Calculated properties

Crystal; Symmetry; Functional; Result
tetragonal Sn4IrCo; P4/mmm; DFT (r2SCAN); "electrons per atom (filled shells, Co 3d) 8.1; band centre from the Fermi level (filled shells, Co 3d) -1.26 eV; electrons per atom (filled shells, Ir 5d) 8.3; band centre from the Fermi level (filled shells, Ir 5d) -2.77 eV; electrons per atom (filled shells, Sn 5s) 1.4; band centre from the Fermi level (filled shells, Sn 5s) -7.73 eV"
monoclinic EuKGe2O6; C2/c; DFT (r2SCAN); "electrons per atom (filled shells, K 3p) 6.0; band centre from the valence band top (filled shells, K 3p) -11.55 eV; electrons per atom (filled shells, Eu 5d) 1.1; band centre from the valence band top (filled shells, Eu 5d) -2.81 eV; electrons per atom (filled shells, Eu 4f) 6.2; band centre from the valence band top (filled shells, Eu 4f) -0.88 eV"
monoclinic TcGaCa2O6; P21/c; DFT (r2SCAN); magnetic moment 0.2 μB per atom
monoclinic CuBiRbCl6; C2; r2SCAN+rVV10; volume 31 Å³ per atom
Mg2InGa9; P4/mmm; DFT (r2SCAN); "absorption of a small sphere in water (400 to 700 nm) 2.9 μm²/μm³; absorption of a small sphere in water (700 to 1350 nm) 0.75 μm²/μm³"
hexagonal RuTiP; P-62m; DFT (r2SCAN); "plasma frequency 2.60 eV; rms Fermi velocity 1.84 ×10⁵ m/s; resistivity times mean free path 15.3 ×10⁻¹⁶ Ω m²; lowest plasma frequency 1.77 eV; highest plasma frequency 3.74 eV; resistivity times mean free path along best axis 7.83 ×10⁻¹⁶ Ω m²"
ScNbC; Pmmn; DFT (r2SCAN); "permittivity at 633 nm (ε1) -2.0; permittivity at 633 nm (ε2) 15"
monoclinic ZnCa5O6; C2/m; DFT (r2SCAN); "elastic constant (C44) 63.6 GPa; elastic constant (C55) 69.4 GPa; elastic constant (C66) 69.0 GPa; elastic constant (C15) 5.6 GPa; elastic constant (C25) -9.0 GPa; elastic constant (C35) -0.8 GPa"